Relaxed structures from a DFT study of the etch step (*Si)(*SiH)2SiF + HF(g) + NH3(g) → (*SiH)2SiF2 + *SiH + NH3(g) (HF breaking the Si-Si back bond, with NH3 as the proton's relay) on Si(110), with one H on each top Si atom

They can include metastable forms, forms that only their symmetry keeps from distorting, and reference structures, such as a clean host or a free molecule. Many lattices were held, and may come from another functional. Learned potentials proposed many of the starting structures, and made any amorphous part.

A slab (2 F, 27 H, 1 N and 60 Si atoms), relaxed in r2SCAN+rVV10 with the first 24 atoms held:
90
Lattice="11.531 0 0 0 10.8715 0 0 0 27.5" pbc="T T F"
H 0 0.874 6
H 3.844 0.874 6
H 7.687 0.874 6
H 1.922 3.203 6
H 5.766 3.203 6
H 9.609 3.203 6
H 0 6.309 6
H 3.844 6.309 6
H 7.687 6.309 6
H 1.922 8.639 6
H 5.766 8.639 6
H 9.609 8.639 6
Si 0 0 7.214
Si 3.844 0 7.214
Si 7.687 0 7.214
Si 1.922 4.077 7.214
Si 5.766 4.077 7.214
Si 9.609 4.077 7.214
Si 0 5.436 7.214
Si 3.844 5.436 7.214
Si 7.687 5.436 7.214
Si 1.922 9.513 7.214
Si 5.766 9.513 7.214
Si 9.609 9.513 7.214
Si 0.001 1.356 9.126
Si 3.848 1.356 9.129
Si 7.682 1.357 9.13
Si 1.925 2.712 9.124
Si 5.764 2.718 9.125
Si 9.607 2.71 9.123
Si 0 6.8 9.125
Si 3.843 6.799 9.122
Si 7.688 6.8 9.12
Si 1.924 8.157 9.126
Si 5.765 8.156 9.127
Si 9.606 8.158 9.126
Si 1.927 4.073 11.039
Si 5.762 4.07 11.046
Si 9.606 4.076 11.034
Si 0.002 5.425 11.032
Si 3.849 5.431 11.029
Si 7.679 5.427 11.023
Si 1.936 9.516 11.044
Si 5.764 9.513 11.049
Si 9.597 9.52 11.044
Si 0.002 10.858 11.038
Si 3.853 0.016 11.064
Si 7.675 0.016 11.066
Si 0.006 1.352 12.946
Si 9.605 2.691 12.937
Si 0.007 6.794 12.939
Si 7.682 6.773 12.942
Si 1.935 8.137 12.948
Si 9.606 8.132 12.941
Si 3.888 1.401 12.973
Si 7.63 1.412 12.973
Si 1.929 2.705 12.952
Si 3.852 6.763 12.96
Si 5.763 8.139 12.963
Si 5.753 2.858 13.056
Si 9.631 4.102 14.802
Si 0.017 5.433 14.846
Si 1.929 9.511 14.847
Si 9.611 9.505 14.838
Si 0.002 10.845 14.843
Si 7.689 10.843 14.834
Si 1.916 4.072 14.854
Si 3.811 5.44 14.907
Si 7.704 5.431 14.871
Si 5.756 9.515 14.869
Si 3.839 10.868 14.861
Si 5.749 4.142 15.188
F 5.786 2.604 15.854
H 9.686 3.23 16.04
H 7.897 6.359 16.034
H 3.803 0.814 16.111
H 7.746 0.766 16.109
H 11.524 0.834 16.069
H 1.881 3.208 16.076
H 11.519 6.287 16.074
H 3.641 6.385 16.055
H 5.772 8.65 16.09
H 1.92 8.656 16.074
H 9.604 8.657 16.071
F 5.812 4.647 16.948
H 8.439 3.242 17.295
H 7.2 2.159 17.373
H 6.834 3.777 17.59
N 7.569 3.016 17.798
H 7.751 2.89 18.788

A slab (2 F, 27 H, 1 N and 60 Si atoms), relaxed in r2SCAN+rVV10 with the first 24 atoms held:
90
Lattice="11.531 0 0 0 10.8715 0 0 0 27.5" pbc="T T F"
H 0 0.874 6
H 3.844 0.874 6
H 7.687 0.874 6
H 1.922 3.203 6
H 5.766 3.203 6
H 9.609 3.203 6
H 0 6.309 6
H 3.844 6.309 6
H 7.687 6.309 6
H 1.922 8.639 6
H 5.766 8.639 6
H 9.609 8.639 6
Si 0 0 7.214
Si 3.844 0 7.214
Si 7.687 0 7.214
Si 1.922 4.077 7.214
Si 5.766 4.077 7.214
Si 9.609 4.077 7.214
Si 0 5.436 7.214
Si 3.844 5.436 7.214
Si 7.687 5.436 7.214
Si 1.922 9.513 7.214
Si 5.766 9.513 7.214
Si 9.609 9.513 7.214
Si 0 1.371 9.118
Si 3.852 1.362 9.119
Si 7.679 1.362 9.12
Si 1.931 2.716 9.123
Si 9.601 2.716 9.123
Si 0 6.798 9.122
Si 3.848 6.789 9.135
Si 7.683 6.789 9.134
Si 5.766 8.149 9.12
Si 1.925 8.152 9.125
Si 9.607 8.152 9.124
Si 5.765 2.733 9.154
Si 0 0.017 11.034
Si 3.846 0.01 11.038
Si 7.685 0.009 11.037
Si 1.934 4.082 11.035
Si 9.597 4.083 11.035
Si 0.001 5.413 11.019
Si 1.918 9.525 11.032
Si 5.765 9.526 11.021
Si 9.614 9.525 11.03
Si 5.766 4.025 11.138
Si 3.872 5.418 11.05
Si 7.66 5.419 11.05
Si 0.001 1.397 12.943
Si 3.917 1.413 12.921
Si 7.614 1.417 12.917
Si 1.958 2.713 12.942
Si 9.575 2.713 12.941
Si 0.001 6.742 12.942
Si 3.851 6.811 12.943
Si 7.68 6.812 12.943
Si 1.901 8.125 12.917
Si 9.631 8.124 12.915
Si 5.766 8.18 12.944
Si 5.765 2.87 13.214
Si 7.758 10.835 14.748
Si -0.001 0.005 14.819
Si 1.878 9.489 14.809
Si 9.652 9.489 14.805
Si 5.765 9.576 14.84
Si 3.774 10.835 14.757
Si 1.97 4.063 14.861
Si 9.564 4.064 14.86
Si 0.002 5.37 14.861
Si 3.681 5.684 14.995
Si 7.856 5.687 14.995
H 5.773 2.424 15.541
H 3.074 6.712 15.905
H 8.46 6.717 15.905
H 3.63 0.777 16.012
H 7.901 0.774 16.005
H 11.526 0.831 16.067
H 1.991 3.198 16.084
H 9.545 3.199 16.083
Si 5.769 5.516 16.08
H 0.001 6.249 16.071
H 1.879 8.692 16.071
H 9.646 8.694 16.068
H 5.771 8.76 16.082
H 5.813 0.952 16.386
N 5.77 1.967 16.506
H 4.913 2.243 16.981
H 6.578 2.312 17.019
F 5.767 6.757 17.105
F 5.772 4.317 17.181

A slab (2 F, 27 H, 1 N and 60 Si atoms), relaxed in r2SCAN+rVV10 with the first 24 atoms held:
90
Lattice="11.531 0 0 0 10.8715 0 0 0 27.5" pbc="T T F"
H 0 0.874 6
H 3.844 0.874 6
H 7.687 0.874 6
H 1.922 3.203 6
H 5.766 3.203 6
H 9.609 3.203 6
H 0 6.309 6
H 3.844 6.309 6
H 7.687 6.309 6
H 1.922 8.639 6
H 5.766 8.639 6
H 9.609 8.639 6
Si 0 0 7.214
Si 3.844 0 7.214
Si 7.687 0 7.214
Si 1.922 4.077 7.214
Si 5.766 4.077 7.214
Si 9.609 4.077 7.214
Si 0 5.436 7.214
Si 3.844 5.436 7.214
Si 7.687 5.436 7.214
Si 1.922 9.513 7.214
Si 5.766 9.513 7.214
Si 9.609 9.513 7.214
Si 0 1.37 9.119
Si 3.853 1.36 9.121
Si 7.679 1.36 9.121
Si 1.931 2.715 9.123
Si 5.766 2.73 9.15
Si 9.6 2.715 9.123
Si 0 6.8 9.121
Si 3.848 6.79 9.135
Si 7.683 6.79 9.135
Si 1.925 8.152 9.124
Si 5.766 8.151 9.122
Si 9.606 8.153 9.124
Si 0.001 0.014 11.034
Si 3.848 0.01 11.043
Si 7.684 0.01 11.044
Si 1.934 4.084 11.032
Si 9.597 4.084 11.032
Si 0 5.413 11.015
Si 1.919 9.524 11.032
Si 5.766 9.522 11.029
Si 9.613 9.524 11.032
Si 5.766 4.027 11.127
Si 3.872 5.42 11.05
Si 7.66 5.42 11.05
Si 0.001 1.398 12.939
Si 3.916 1.427 12.919
Si 7.616 1.428 12.92
Si 1.954 2.718 12.939
Si 9.578 2.718 12.938
Si 0 6.737 12.94
Si 1.902 8.116 12.912
Si 9.63 8.116 12.912
Si 3.855 6.804 12.951
Si 7.678 6.805 12.951
Si 5.766 8.178 12.956
Si 5.765 2.885 13.203
Si 3.769 10.827 14.736
Si 7.76 10.828 14.736
Si 0 0.004 14.813
Si 1.874 9.483 14.798
Si 9.656 9.484 14.798
Si 5.765 9.591 14.841
Si 1.967 4.058 14.865
Si 9.568 4.058 14.864
Si 0.002 5.369 14.861
Si 3.678 5.676 15.007
Si 7.857 5.676 15.006
H 5.761 2.478 15.542
H 3.067 6.707 15.911
H 8.469 6.707 15.91
H 3.588 0.728 16.023
H 7.939 0.731 16.023
H 0 0.825 16.064
H 1.978 3.185 16.081
H 9.556 3.185 16.081
Si 5.768 5.555 16.099
H 0.001 6.251 16.068
H 1.885 8.695 16.064
H 9.646 8.696 16.064
H 5.764 8.809 16.1
H 4.917 1.408 16.527
H 6.61 1.416 16.531
N 5.761 1.998 16.487
F 5.77 6.85 17.053
H 5.756 2.735 17.195
F 5.768 4.438 17.295

A slab (2 F, 27 H, 1 N and 60 Si atoms), relaxed in r2SCAN+rVV10 with the first 24 atoms held:
90
Lattice="11.531 0 0 0 10.8715 0 0 0 27.5" pbc="T T F"
H 0 0.874 6
H 3.844 0.874 6
H 7.687 0.874 6
H 1.922 3.203 6
H 5.766 3.203 6
H 9.609 3.203 6
H 0 6.309 6
H 3.844 6.309 6
H 7.687 6.309 6
H 1.922 8.639 6
H 5.766 8.639 6
H 9.609 8.639 6
Si 0 0 7.214
Si 3.844 0 7.214
Si 7.687 0 7.214
Si 1.922 4.077 7.214
Si 5.766 4.077 7.214
Si 9.609 4.077 7.214
Si 0 5.436 7.214
Si 3.844 5.436 7.214
Si 7.687 5.436 7.214
Si 1.922 9.513 7.214
Si 5.766 9.513 7.214
Si 9.609 9.513 7.214
Si 0 1.358 9.129
Si 3.843 1.353 9.124
Si 7.688 1.353 9.124
Si 1.924 2.719 9.128
Si 5.766 2.708 9.1
Si 9.607 2.719 9.128
Si 0 6.801 9.121
Si 3.843 6.798 9.138
Si 7.688 6.798 9.138
Si 1.922 8.153 9.125
Si 5.765 8.153 9.135
Si 9.609 8.153 9.125
Si 1.922 4.102 11.029
Si 5.766 4.104 10.971
Si 9.609 4.102 11.029
Si 0 5.454 11.041
Si 3.846 10.846 11.03
Si 7.685 10.846 11.029
Si 0 10.855 11.039
Si 3.848 5.456 11.075
Si 7.683 5.456 11.075
Si 1.921 9.492 11.055
Si 5.765 9.481 11.08
Si 9.61 9.492 11.055
Si 5.766 2.701 12.817
Si 0 1.368 12.932
Si 3.825 1.382 12.901
Si 7.706 1.382 12.9
Si 1.915 2.729 12.922
Si 9.616 2.729 12.921
Si 0 6.776 12.987
Si 1.932 8.129 12.982
Si 9.599 8.129 12.982
Si 5.765 8.156 13.049
Si 3.86 6.764 13.051
Si 7.67 6.764 13.051
H 5.766 3.655 13.963
Si 0 0.019 14.844
Si 3.816 0.048 14.813
Si 7.715 0.049 14.812
Si 1.93 4.022 14.866
Si 9.6 4.022 14.866
Si 0 5.358 14.869
Si 1.916 9.549 14.855
Si 9.614 9.549 14.854
Si 5.765 9.644 14.888
Si 3.695 5.549 15.088
Si 7.836 5.549 15.088
H 4.953 2.671 15.863
H 6.588 2.673 15.883
H 3.769 0.932 16.025
H 7.762 0.932 16.024
H 1.877 3.101 16.045
H 9.653 3.101 16.045
H 3.077 6.579 15.982
H 8.455 6.579 15.982
H 0 0.886 16.061
H -0.001 6.213 16.094
H 1.929 8.743 16.111
H 9.601 8.743 16.11
Si 5.766 5.245 16.227
H 5.765 9 16.218
N 5.765 3.114 16.29
F 5.765 6.895 16.419
H 5.753 2.885 17.282
F 5.767 5.001 17.835

A slab (2 F, 27 H, 1 N and 60 Si atoms), relaxed in r2SCAN+rVV10 with the first 24 atoms held:
90
Lattice="11.531 0 0 0 10.8715 0 0 0 27.5" pbc="T T F"
H 0 0.874 6
H 3.844 0.874 6
H 7.687 0.874 6
H 1.922 3.203 6
H 5.766 3.203 6
H 9.609 3.203 6
H 0 6.309 6
H 3.844 6.309 6
H 7.687 6.309 6
H 1.922 8.639 6
H 5.766 8.639 6
H 9.609 8.639 6
Si 0 0 7.214
Si 3.844 0 7.214
Si 7.687 0 7.214
Si 1.922 4.077 7.214
Si 5.766 4.077 7.214
Si 9.609 4.077 7.214
Si 0 5.436 7.214
Si 3.844 5.436 7.214
Si 7.687 5.436 7.214
Si 1.922 9.513 7.214
Si 5.766 9.513 7.214
Si 9.609 9.513 7.214
Si 0 1.358 9.126
Si 3.843 1.358 9.127
Si 7.688 1.358 9.127
Si 1.921 2.716 9.123
Si 5.766 2.715 9.124
Si 9.609 2.717 9.127
Si 0 6.796 9.126
Si 3.844 6.798 9.124
Si 7.688 6.797 9.125
Si 1.921 8.154 9.127
Si 5.766 8.155 9.126
Si 9.61 8.154 9.126
Si 0.001 0.001 11.046
Si 3.842 -0.001 11.046
Si 1.92 4.079 11.034
Si 5.765 4.082 11.037
Si 9.61 4.077 11.043
Si 0 5.437 11.044
Si 3.841 5.436 11.037
Si 7.689 5.435 11.041
Si 1.92 9.51 11.046
Si 5.764 9.513 11.045
Si 9.611 9.511 11.046
Si 7.689 10.869 11.045
Si 5.765 2.711 12.95
Si 0.005 1.366 12.962
Si 3.833 1.366 12.96
Si 7.691 1.359 12.961
Si 1.92 2.738 12.958
Si 9.611 2.72 12.963
Si 0 6.78 12.974
Si 3.843 6.788 12.957
Si 7.686 6.797 12.956
Si 1.919 8.145 12.962
Si 9.615 8.148 12.963
Si 5.762 8.152 12.964
Si 5.762 4.112 14.832
Si 1.916 4.083 14.887
Si 9.614 4.083 14.877
Si 0.001 5.429 14.9
Si 3.831 5.437 14.884
Si 7.697 5.432 14.87
Si 1.921 9.513 14.871
Si 5.764 9.524 14.869
Si 9.61 9.521 14.869
Si 0.002 10.861 14.866
Si 3.838 10.861 14.863
Si 7.688 10.863 14.87
H 1.916 3.128 16.03
H 0.003 0.856 16.084
H 3.837 0.859 16.082
H 7.687 0.864 16.083
H 9.596 3.205 16.086
H 3.876 6.327 16.079
H 7.677 6.303 16.084
H 11.515 6.316 16.097
H 1.924 8.644 16.086
H 5.76 8.656 16.086
H 9.612 8.653 16.086
F 5.757 3.158 16.166
H 4.346 3.145 17.681
F 2.018 5.169 17.814
H 2.633 4.426 18.037
H 3.06 2.359 18.311
N 3.584 3.227 18.35
H 3.996 3.29 19.275

A slab (2 F, 27 H, 1 N and 60 Si atoms), relaxed in r2SCAN+rVV10 with the first 24 atoms held:
90
Lattice="11.531 0 0 0 10.8715 0 0 0 27.5" pbc="T T F"
H 0 0.874 6
H 3.844 0.874 6
H 7.687 0.874 6
H 1.922 3.203 6
H 5.766 3.203 6
H 9.609 3.203 6
H 0 6.309 6
H 3.844 6.309 6
H 7.687 6.309 6
H 1.922 8.639 6
H 5.766 8.639 6
H 9.609 8.639 6
Si 0 0 7.214
Si 3.844 0 7.214
Si 7.687 0 7.214
Si 1.922 4.077 7.214
Si 5.766 4.077 7.214
Si 9.609 4.077 7.214
Si 0 5.436 7.214
Si 3.844 5.436 7.214
Si 7.687 5.436 7.214
Si 1.922 9.513 7.214
Si 5.766 9.513 7.214
Si 9.609 9.513 7.214
Si 0 1.358 9.126
Si 3.842 1.361 9.122
Si 7.688 1.361 9.127
Si 1.921 2.718 9.126
Si 5.765 2.718 9.125
Si 9.611 2.718 9.126
Si 0.001 6.795 9.125
Si 3.842 6.796 9.125
Si 7.689 6.796 9.124
Si 1.921 8.154 9.129
Si 5.766 8.152 9.124
Si 9.61 8.153 9.126
Si 0 0 11.044
Si 1.92 4.076 11.044
Si 5.764 4.086 11.04
Si 9.614 4.078 11.043
Si 0.003 5.44 11.046
Si 3.838 5.439 11.045
Si 7.691 5.434 11.039
Si 1.92 9.512 11.049
Si 5.766 9.513 11.039
Si 9.61 9.511 11.044
Si 3.842 10.869 11.032
Si 7.688 10.869 11.041
Si 3.843 1.351 12.948
Si 5.764 2.708 12.948
Si 0 1.35 12.967
Si 7.692 1.357 12.959
Si 1.921 2.711 12.958
Si 9.613 2.715 12.958
Si 0.007 6.802 12.964
Si 3.836 6.81 12.956
Si 7.687 6.794 12.953
Si 1.918 8.181 12.99
Si 5.768 8.151 12.955
Si 9.612 8.153 12.965
Si 5.756 4.105 14.835
Si 11.529 0.006 14.894
Si 1.916 4.079 14.868
Si 9.61 4.08 14.868
Si 3.828 5.436 14.862
Si 7.691 5.427 14.868
Si 11.528 5.427 14.868
Si 1.926 9.547 14.915
Si 5.771 9.519 14.856
Si 9.617 9.523 14.872
Si 3.858 10.867 14.86
Si 7.692 10.858 14.866
H 3.927 0.909 16.03
H 7.681 0.863 16.076
H 11.487 0.901 16.084
H 1.926 3.208 16.085
H 9.607 3.212 16.085
H 3.846 6.292 16.089
H 7.675 6.296 16.084
H 11.522 6.302 16.079
H 5.768 8.643 16.067
H 9.606 8.647 16.082
H 1.937 8.655 16.11
F 5.728 3.167 16.177
H 4.32 2.528 17.687
F 2.039 0.414 17.795
H 2.704 1.1 18.043
N 3.764 2.189 18.469
H 3.313 2.994 18.891
H 4.412 1.815 19.154

A slab (2 F, 27 H, 1 N and 60 Si atoms), relaxed in r2SCAN+rVV10 with the first 24 atoms held:
90
Lattice="11.531 0 0 0 10.8715 0 0 0 27.5" pbc="T T F"
H 0 0.874 6
H 3.844 0.874 6
H 7.687 0.874 6
H 1.922 3.203 6
H 5.766 3.203 6
H 9.609 3.203 6
H 0 6.309 6
H 3.844 6.309 6
H 7.687 6.309 6
H 1.922 8.639 6
H 5.766 8.639 6
H 9.609 8.639 6
Si 0 0 7.214
Si 3.844 0 7.214
Si 7.687 0 7.214
Si 1.922 4.077 7.214
Si 5.766 4.077 7.214
Si 9.609 4.077 7.214
Si 0 5.436 7.214
Si 3.844 5.436 7.214
Si 7.687 5.436 7.214
Si 1.922 9.513 7.214
Si 5.766 9.513 7.214
Si 9.609 9.513 7.214
Si 0.001 1.358 9.127
Si 3.843 1.362 9.119
Si 7.689 1.36 9.128
Si 1.921 2.718 9.126
Si 5.766 2.717 9.125
Si 9.611 2.718 9.127
Si 0 6.795 9.126
Si 3.843 6.797 9.125
Si 7.69 6.796 9.124
Si 1.921 8.154 9.128
Si 5.767 8.152 9.124
Si 9.611 8.154 9.127
Si 0.001 0 11.046
Si 1.92 4.078 11.044
Si 5.766 4.087 11.039
Si 9.614 4.078 11.045
Si 0.002 5.44 11.047
Si 3.84 5.439 11.043
Si 7.692 5.435 11.04
Si 1.92 9.511 11.048
Si 5.767 9.512 11.039
Si 9.612 9.511 11.046
Si 3.843 10.867 11.026
Si 7.69 10.869 11.044
Si 3.843 1.353 12.934
Si 5.765 2.71 12.947
Si 0.002 1.351 12.97
Si 7.692 1.359 12.961
Si 1.922 2.713 12.957
Si 9.615 2.716 12.96
Si 0.007 6.798 12.969
Si 3.838 6.807 12.955
Si 7.688 6.796 12.955
Si 1.919 8.175 12.986
Si 5.767 8.152 12.958
Si 9.614 8.154 12.968
Si 3.85 0 14.844
Si 5.759 4.104 14.837
Si 0.001 0.005 14.897
Si 1.924 4.073 14.872
Si 9.614 4.079 14.872
Si 0.005 5.42 14.873
Si 3.832 5.436 14.863
Si 7.695 5.427 14.867
Si 1.926 9.542 14.91
Si 5.766 9.527 14.856
Si 9.617 9.525 14.874
Si 7.691 10.86 14.868
H 3.899 0.93 16
H 7.68 0.863 16.082
H 11.501 0.892 16.094
H 1.937 3.199 16.085
H 9.607 3.211 16.089
H 0.006 6.288 16.09
H 3.85 6.304 16.08
H 7.676 6.296 16.083
H 9.605 8.65 16.086
H 1.943 8.655 16.108
H 5.758 8.66 16.076
F 5.743 3.163 16.178
H 4.738 2.153 17.805
F 2.171 0.393 17.887
H 3.02 0.831 18.126
H 5.12 0.734 18.507
N 4.423 1.473 18.493
H 4.442 1.92 19.403

A slab (2 F, 27 H, 1 N and 60 Si atoms), relaxed in r2SCAN+rVV10 with the first 24 atoms held:
90
Lattice="11.531 0 0 0 10.8715 0 0 0 27.5" pbc="T T F"
H 0 0.874 6
H 3.844 0.874 6
H 7.687 0.874 6
H 1.922 3.203 6
H 5.766 3.203 6
H 9.609 3.203 6
H 0 6.309 6
H 3.844 6.309 6
H 7.687 6.309 6
H 1.922 8.639 6
H 5.766 8.639 6
H 9.609 8.639 6
Si 0 0 7.214
Si 3.844 0 7.214
Si 7.687 0 7.214
Si 1.922 4.077 7.214
Si 5.766 4.077 7.214
Si 9.609 4.077 7.214
Si 0 5.436 7.214
Si 3.844 5.436 7.214
Si 7.687 5.436 7.214
Si 1.922 9.513 7.214
Si 5.766 9.513 7.214
Si 9.609 9.513 7.214
Si 0 1.358 9.126
Si 3.844 1.358 9.127
Si 7.689 1.357 9.127
Si 1.922 2.716 9.126
Si 5.767 2.714 9.12
Si 9.61 2.716 9.126
Si 0 6.796 9.126
Si 3.843 6.798 9.123
Si 7.688 6.798 9.124
Si 1.922 8.155 9.127
Si 5.766 8.154 9.126
Si 9.61 8.155 9.126
Si 3.848 0 11.048
Si 7.687 0.001 11.048
Si 1.922 4.078 11.041
Si 5.767 4.084 11.026
Si 9.609 4.077 11.042
Si 0 5.435 11.042
Si 3.844 5.436 11.036
Si 7.689 5.437 11.039
Si 1.925 9.513 11.046
Si 5.768 9.511 11.048
Si 9.608 9.511 11.046
Si 0 10.869 11.044
Si 5.77 2.74 12.949
Si -0.001 1.36 12.959
Si 3.853 1.367 12.963
Si 7.685 1.366 12.965
Si 1.924 2.713 12.956
Si 9.609 2.72 12.961
Si 0.001 6.794 12.96
Si 3.851 6.786 12.957
Si 7.685 6.784 12.963
Si 1.926 8.146 12.96
Si 9.607 8.147 12.961
Si 5.769 8.151 12.968
Si 1.923 4.088 14.856
Si 5.776 4.109 14.865
Si 9.61 4.084 14.872
Si 0 5.425 14.867
Si 3.84 5.438 14.886
Si 7.701 5.444 14.899
Si 1.924 9.52 14.864
Si 5.768 9.519 14.878
Si 9.606 9.519 14.866
Si 0 10.857 14.863
Si 3.846 10.862 14.867
Si 7.687 10.866 14.873
H 0.001 0.855 16.079
H 3.83 0.859 16.085
H 7.696 0.861 16.089
F 5.775 3.028 16.084
H 1.912 3.214 16.074
H 9.623 3.209 16.083
H 0.008 6.296 16.083
H 3.791 6.337 16.074
H 7.73 6.343 16.085
H 5.765 8.645 16.09
H 1.924 8.654 16.082
H 9.61 8.652 16.083
F 5.754 5.433 17.716
H 4.565 2.771 17.958
H 5.12 4.743 18.036
H 3.215 3.679 18.105
N 4.168 3.573 18.437
H 4.128 3.366 19.428

A slab (2 F, 24 H and 60 Si atoms), relaxed in r2SCAN+rVV10 with the first 24 atoms held:
86
Lattice="11.531 0 0 0 10.8715 0 0 0 27.5" pbc="T T F"
H 0 0.874 6
H 3.844 0.874 6
H 7.687 0.874 6
H 1.922 3.203 6
H 5.766 3.203 6
H 9.609 3.203 6
H 0 6.309 6
H 3.844 6.309 6
H 7.687 6.309 6
H 1.922 8.639 6
H 5.766 8.639 6
H 9.609 8.639 6
Si 0 0 7.214
Si 3.844 0 7.214
Si 7.687 0 7.214
Si 1.922 4.077 7.214
Si 5.766 4.077 7.214
Si 9.609 4.077 7.214
Si 0 5.436 7.214
Si 3.844 5.436 7.214
Si 7.687 5.436 7.214
Si 1.922 9.513 7.214
Si 5.766 9.513 7.214
Si 9.609 9.513 7.214
Si 0 1.359 9.127
Si 3.84 1.357 9.125
Si 7.691 1.357 9.125
Si 1.921 2.719 9.128
Si 5.765 2.707 9.106
Si 9.61 2.719 9.128
Si 0 6.794 9.127
Si 3.841 6.797 9.131
Si 7.689 6.797 9.13
Si 1.919 8.155 9.128
Si 5.765 8.151 9.124
Si 9.612 8.155 9.128
Si 1.923 4.081 11.045
Si 5.766 4.079 10.999
Si 9.608 4.081 11.044
Si 0 5.439 11.048
Si 7.686 5.435 11.05
Si 1.916 9.51 11.049
Si 5.765 9.51 11.039
Si 9.614 9.51 11.049
Si 3.841 10.863 11.039
Si 7.69 10.863 11.039
Si 0 0.008 11.051
Si 3.846 5.435 11.05
Si 5.765 2.677 12.863
Si 3.837 1.346 12.958
Si 7.694 1.346 12.958
Si 0 1.383 12.964
Si 1.935 2.726 12.963
Si 9.596 2.726 12.962
Si 0 6.789 12.974
Si 3.856 6.791 12.975
Si 7.675 6.791 12.974
Si 1.925 8.15 12.97
Si 5.765 8.161 12.963
Si 9.606 8.15 12.97
H 5.765 3.611 14.027
Si 0 0.011 14.86
Si 1.942 4.075 14.883
Si 9.589 4.075 14.883
Si 0 5.4 14.872
Si 1.916 9.537 14.871
Si 5.766 9.521 14.874
Si 9.615 9.537 14.871
Si 3.847 10.866 14.878
Si 7.684 10.867 14.878
Si 3.722 5.608 15.009
Si 7.809 5.608 15.008
Si 5.766 4.939 16
H 3.259 6.646 15.982
H 8.272 6.647 15.981
H 0 0.874 16.08
H 3.856 0.881 16.08
H 7.674 0.881 16.08
H 1.931 3.196 16.09
H 9.599 3.197 16.09
H 0 6.269 16.087
H 5.766 8.634 16.078
H 1.888 8.691 16.101
H 9.642 8.692 16.101
F 5.767 3.388 16.406
F 5.766 5.693 17.415
